DFT results

At the MACE-MPA-0 (machine-learned potential) level, tetragonal BaCuBi(110) surface (space group I41md) (10.0 Å film) shows a surface energy of 0.45 J/m². At the SCAN+rVV10 level, orthorhombic MoNi5(100) surface (space group Cmmm) (7.1 Å film) (remark: doubtful: it includes the strain energy of another functional's geometry) shows a surface energy of 2.94 J/m². According to WC, orthorhombic ScPtGe(001) surface (space group Pnma) (11.1 Å film) (remark: doubtful: it includes the strain energy of another functional's geometry) has a surface energy of 1.90 J/m². At the HSE06 level, the (001) surface of NaHF2 (space group Pnnm) (5.2 Å film) shows a surface energy of 0.31 J/m². According to HSEsol, tetragonal cesium monouranate(100) surface (space group I4/mmm) (4.4 Å film) (remark: doubtful: it includes the strain energy of another functional's geometry) has a surface energy of 0.48 J/m². At the PBEsol+SOC level, trigonal CoAuIn(11-20) surface (space group P3m1) (4.4 Å film) shows a surface energy of 0.86 J/m². According to r2SCAN, tetragonal Hf3Sb(100) surface (space group I-4) (11.1 Å film) has a surface energy of 1.74 J/m². At the LDA level, the (10-10) surface of Cs2InBiI6 (space group R-3) (7.7 Å film) (remark: doubtful: it includes the strain energy of another functional's geometry) shows a surface energy of 0.17 J/m². According to r2SCAN, tetragonal CuInSn(101) surface (space group P42/mmc) (14.6 Å film) has a surface energy of 0.63 J/m². At the SevenNet-l3i5 (machine-learned potential) level, orthorhombic Ta3Al(001) surface (space group Cmcm) (9.3 Å film) shows a surface energy of 1.66 J/m². At the PBEsol+SOC level, tetragonal PrTiGe(100) surface (space group P4/nmm) (4.0 Å film) shows a surface energy of 1.43 J/m². At the r²SCAN+D3(BJ)+SOC level, the (010) surface of Ge2Si5C (space group Cm) (5.5 Å film) (remark: doubtful: it includes the strain energy of another functional's geometry) shows a surface energy of 1.26 J/m². At the HSE06 level, the (10-10) surface of KNa2 (space group P63/mmc) (6.3 Å film) (remark: doubtful: it includes the strain energy of another functional's geometry) shows a surface energy of 0.16 J/m². According to SevenNet-l3i5 (machine-learned potential), the (100) surface of CaAg2GeSi (space group I4mm) (8.5 Å film) has a surface energy of 0.77 J/m². According to HSE06, the (10-10) surface of Cs2SnCl6 (space group P-3m1) (18.7 Å film) has a surface energy of 0.09 J/m². At the PET-OMat-S (machine-learned potential) level, monoclinic Pd2AuSn4(110) surface (space group C2/m) (7.5 Å film) shows a surface energy of 0.56 J/m².